Computed values

r²SCAN gives CsBa3 (Fm-3m) a near-Fermi-level density of states (DOS, window half-width ≈ 0.4 eV) of 1.659 states/eV per atom, a polycrystalline shear modulus in the Voigt-Reuss-Hill approximation of 2.61 GPa, a polycrystalline Young's modulus (Hill) of 6.80 GPa and a Poisson's ratio from the Hill-averaged bulk and shear moduli of 0.304. PBE predicts that W at the Ti position in ZnTiIr2 (Fm-3m, #225) (25% W doping) (remark: doubtful) has a near-Fermi-level density of states (DOS, window half-width ≈ 0.4 eV) of 0.588 states/eV per atom. r²SCAN predicts that the neutral Si self-interstitial in ordered Sn0.375Ge0.375Si0.25 (P3m1, #156) (calculated in a cell of 32 atoms) has a near-Fermi-level density of states (DOS, window half-width ≈ 0.4 eV) of 0.186 states/eV per atom. r²SCAN predicts that substitutional Pb in β-tin (I4_1/amd, #141) (3.12% Pb doping) has a near-Fermi-level density of states (DOS, window half-width ≈ 0.4 eV) of 0.456 states/eV per atom. r²SCAN predicts that Hf4C3N (Pm-3m, #221) has a near-Fermi-level density of states (DOS, window half-width ≈ 0.4 eV) of 0.176 states/eV per atom. PBE gives WSTe (P3m1) a near-Fermi-level density of states (DOS, window half-width ≈ 0.4 eV) of 0.067 states/eV per atom. PBEsol gives neutral antisite Al on the Ta sublattice in TiTaAl2 (Pmmm, #47) (calculated in a cell of 32 atoms) a near-Fermi-level density of states (DOS, window half-width ≈ 0.4 eV) of 0.609 states/eV per atom. LDA predicts that ScNi2 (Fd-3m, #227) has a near-Fermi-level density of states (DOS, window half-width ≈ 0.4 eV) of 0.824 states/eV per atom. PBE predicts that MnCoSb4 (P2/m, #10) has a near-Fermi-level density of states (DOS, window half-width ≈ 0.4 eV) of 0.532 states/eV per atom, a spin polarisation near the Fermi level of -34.02 % and a maximum site-projected spin moment of 2.390 Bohr magnetons. PBEsol predicts that Cd at the Ti position (site 2 of 2) in Ti4C3 (R-3m, #166) (1-in-16 replacement) has a near-Fermi-level density of states (DOS, window half-width ≈ 0.4 eV) of 0.576 states/eV per atom. In the lab, Fe0.6Ni0.4 (alloy, Fm-3m) shows an ordered moment of 2.44 μB (polycrystal, for Fe, 298 K, disordered, neutron scattering). PBE predicts that Fe3Ni2 (P4/mmm, #123) has a near-Fermi-level density of states (DOS, window half-width ≈ 0.4 eV) of 0.819 states/eV per atom, a spin polarisation near the Fermi level of -36.48 % and a maximum site-projected spin moment of 2.638 Bohr magnetons. PBE gives Cu at the Ni position (next to 2 Fe and 10 Ni) in Ni3Fe (Cmmm, #65) (16.7% Cu doping) a near-Fermi-level density of states (DOS, window half-width ≈ 0.4 eV) of 0.976 states/eV per atom, a spin polarisation near the Fermi level of -56.05 %, a net spin magnetic moment per cell of 8.182 Bohr magnetons and a maximum site-projected spin moment of 2.660 Bohr magnetons.